Calculated properties

formula, symmetry, case, functional, remark, result
W₃La₂O₁₂, C2/c, at 600 K, r²SCAN, -, lattice contribution to the thermal conductivity parallel to a 1.2 W m-1 K-1; lattice thermal conductivity along [010] 1.1 W m-1 K-1; lattice thermal conductivity along the c axis 1.1 W m-1 K-1
Ac₄O₂S₃F₂, P3̄m1, at 300 K, r²SCAN, -, lattice thermal conductivity (kL) 4.3 W m-1 K-1; monoisotopic lattice thermal conductivity 4.3 W m-1 K-1; lattice thermal conductivity at a grain size of 100 nm 2.9 W m-1 K-1; lattice thermal diffusivity 2.5 mm²/s; CV 1.73 MJ/(m³ K); anharmonic phonon linewidth as a percentage of phonon frequency (weighted by heat capacity) 2.0
CuGaSeS, I212121, at 300 K, r²SCAN, -, lattice contribution to the thermal conductivity parallel to a 6.8 W m-1 K-1; lattice thermal conductivity along [010] 7.2 W m-1 K-1; lattice thermal conductivity along the c axis 7.1 W m-1 K-1
AlBiSr₃O₆, P2₁/c, at 300 K, r²SCAN, -, lattice thermal conductivity (kL) 3.4 W m-1 K-1; monoisotopic lattice thermal conductivity 3.4 W m-1 K-1; lattice thermal conductivity at a grain size of 100 nm 2.5 W m-1 K-1; lattice thermal diffusivity 1.5 mm²/s; CV 2.30 MJ/(m³ K); anharmonic phonon linewidth as a percentage of phonon frequency (weighted by heat capacity) 2.5
Ta6S, C2/c, at 600 K, r²SCAN, "metallic, and in good metals electrons carry most of the heat; the lattice part leaves out scattering by electrons, so may be too high", lattice contribution to the thermal conductivity parallel to a 3.4 W m-1 K-1; lattice thermal conductivity along [010] 3.9 W m-1 K-1; lattice thermal conductivity along the c axis 2.9 W m-1 K-1
GeSi₃, P4̄m2, at 600 K, r²SCAN, -, lattice contribution to the thermal conductivity parallel to a 41 W m-1 K-1; lattice thermal conductivity along [010] 41 W m-1 K-1; lattice thermal conductivity along the c axis 31 W m-1 K-1
GaRuFeTa, F4̄3m, at 600 K, r²SCAN, -, lattice thermal conductivity (kL) 10 W m-1 K-1; monoisotopic lattice thermal conductivity 10 W m-1 K-1; lattice thermal conductivity at a grain size of 100 nm 7.6 W m-1 K-1; lattice thermal diffusivity 3.4 mm²/s; CV 2.97 MJ/(m³ K); anharmonic phonon linewidth as a percentage of phonon frequency (weighted by heat capacity) 0.69
Pd₂KF₅, Pnma, at 300 K, r²SCAN, -, lattice contribution to the thermal conductivity parallel to a 0.63 W m-1 K-1; lattice thermal conductivity along [010] 1.2 W m-1 K-1; lattice thermal conductivity along the c axis 1.2 W m-1 K-1
BaSrMgSb2, Cmc21, at 600 K, r2SCAN+rVV10, -, lattice contribution to the thermal conductivity parallel to a 1.3 W m-1 K-1; lattice thermal conductivity along [010] 0.77 W m-1 K-1; lattice thermal conductivity along the c axis 0.88 W m-1 K-1
CdSb₂, I4₁22, at 300 K, r2SCAN+rVV10, -, lattice contribution to the thermal conductivity parallel to a 1.4 W m-1 K-1; lattice thermal conductivity along [010] 1.4 W m-1 K-1; lattice thermal conductivity along the c axis 2.5 W m-1 K-1
P2S3, Pmn21, at 600 K, r2SCAN+rVV10, -, lattice thermal conductivity (kL) 2.1 W m-1 K-1; monoisotopic lattice thermal conductivity 2.1 W m-1 K-1; lattice thermal conductivity at a grain size of 100 nm 1.8 W m-1 K-1; lattice thermal diffusivity 1.3 mm²/s; CV 1.60 MJ/(m³ K); anharmonic phonon linewidth as a percentage of phonon frequency (weighted by heat capacity) 2.9
RuY₃O₆, R3̄, at 600 K, r²SCAN, -, lattice contribution to the thermal conductivity parallel to a 4.2 W m-1 K-1; lattice thermal conductivity along [010] 4.2 W m-1 K-1; lattice thermal conductivity along the c axis 3.1 W m-1 K-1